DFT results

gaseous LaCl3(OH2), name: aquatrichlorolanthanum by ωB97X-D3(BJ) → widest Cl–La–O angle 112 deg